DFT results

Crystal	Space group	System	Functional	Fraction of the ballistic conductance carried by the adsorbed H atoms [%]	Layer-resolved ballistic conductance fraction (layer 1 from the top, Mo plane) [%]	Layer-resolved ballistic conductance fraction (layer 2 from the top, P plane) [%]	Layer-resolved ballistic conductance fraction (layer 3 from the top, Mo plane) [%]	Layer-resolved ballistic conductance fraction (layer 4 from the top, P plane) [%]	Layer-resolved ballistic conductance fraction (layer 5 from the top, Mo plane) [%]
MoP	No. 187	unsupported 1.11-nm-thick nanosheet with (0001) faces, made, 7 atomic layers, Mo-terminated on both sides, ordered H adlayer of 5.5 atoms/nm² on the top surface, T = 300 K, transport along [11-20], projected onto atomic spheres	DFT (r2SCAN)	0.2	30.5	1.6	20.0	1.5	21.7